Computed values

tetragonal Hf₃Cu [P4/mmm, no. 123] by PET-OMat-S (machine-learned potential) (remark: without LO-TO splitting) => highest phonon wavenumber at q = 0 (without LO–TO splitting) 150 cm⁻¹
Ag2GeSSe2 [Cmc21], (100) surface, 6.1 Å film by r²SCAN => E_vac − E_CBM 4.19 eV
galena (PbS), Au at the Pb position, 1 in 16 by HSE06 => calculated largest energy gap near the Fermi level 0.877 eV, calculated HOMO-LUMO energy gap ΔEHL 0.000 eV; vs experiment: undoped PbS (cubic, Fm-3m): band gap = 0.41 eV (298 K)
orthorhombic CrO₂ [Pnma, no. 62] by LDA => N(E) within ~0.4 eV of EF 0.416 states/eV per atom, spin polarization near the Fermi level 99.46 %, largest local magnetic moment (spin contribution) 2.001 μ_B
YIr2P2 [P4/nmm] by HISS => calculated energy gap 0.00 eV
trigonal CaZnIn [P31m, no. 157], neutral In antisite on the Zn site, 27-atom cell by HSE06 => N(E) within ~0.4 eV of EF 0.455 states/eV per atom
orthorhombic Ni₅In₃Sn₂ [Cmcm, no. 63], (110) slab, 7.9 Å film by r2SCAN+rVV10 => N(E) within ~0.2 eV of EF 0.560 states/eV per atom
A15 Ti3Ir [Pm-3n], Ga substituting for Ti, 1 in 24 by LDA (remark: doubtful: it includes the strain energy of another functional's geometry) => substitution energy E_sub -0.42 eV
hexagonal Mg₃Y₃AuCu₂ [P6̄2m, no. 189], (101̄0) slab, 6.4 Å film by r²SCAN => E_surf 1.26 J m-2
monoclinic ScBi₂SbTe₆ [Pm, no. 6] by LDA => calculated lowest direct bandgap 0.715 eV
tetragonal SrCa₂Au [P4mm, no. 99], (110) slab, 8.0 Å film by r2SCAN+SOC => vacuum work function 2.70 eV
theta-MnN [I4/mmm], Ni substituting for Mn, 1 in 16 by PBEsol (remark: doubtful) => total magnetic moment per cell 2.796 μ_B
trigonal RbK₃Na₂As₂ [P3m1, no. 156], (112̄0) slab, 8.0 Å film by PBEsol => E_surf 0.33 J m-2
tetragonal Nb₃Ir₄Zn [P4/mmm, no. 123], (110) slab, 6.1 Å film by HSE12 => vacuum work function 4.69 eV
gahnite (ZnAl₂O₄), Ag at the Al position, 6.25% Ag by r²SCAN => cell parameter a 8.126 Å, average distance from the dopant site to its 6 nearest neighbors 2.135 Å, relative change in volume per atom 1.745 %
tetragonal Ba₂ScTaO₆ [P4/mmm, no. 123], neutral interstitial Ta, 30-atom cell, from the pure elements by r²SCAN (remark: doubtful: two programs disagree under PBEsol) => defect formation energy 7.31 eV
monoclinic Ba₈AuIn₂ [C2/m, no. 12], (110) slab, 11.2 Å film by HSE06 (remark: doubtful: it includes the strain energy of another functional's geometry) => E_surf 0.41 J m-2
trigonal Ga₃PAs₂ [P3m1, no. 156], neutral As vacancy defect (site 1 of 4), 36-atom cell by PBEsol (remark: doubtful) => total magnetic moment per cell 0.500 μ_B, largest local magnetic moment (spin contribution) 0.053 μ_B
hexagonal ScMn₆GaGe₅ [P6̄m2, no. 187], neutral Mn antisite on the Ge site (site 3 of 4), 39-atom cell, from the pure elements by r²SCAN => defect formation energy 1.34 eV
V4N2PAs [P-6m2], (11-20) surface, 4.5 Å film by r²SCAN => E_surf 1.62 J m-2
Ba₂CuP₂O₈, (001) film, about 13 Å thick by HISS (remark: not the ground state) => valence band maximum below the vacuum level 7.41 eV
tetragonal ZrPd₁₄Sn [P4/mmm, no. 123], neutral Pd vacancy defect (site 3 of 5), 32-atom cell, from the pure elements by PBEsol => defect formation energy 1.81 eV
hexagonal SrAuAg [P6̄m2, no. 187] by PBEsol => C13 32.86 GPa, C33 48.59 GPa, C44 22.30 GPa, Poisson's ratio (Hill) 0.331, vL (polycrystal) 3.001 km s⁻¹, polycrystalline transverse sound velocity 1.508 km s⁻¹
LaCo2 [Fd-3m], Ni substituting for Co, 1 in 16 by PBEsol+DMFT => maximum PM-phase persistent d-shell moment 0.377 μ_B, max. instantaneous d moment 1.493 μ_B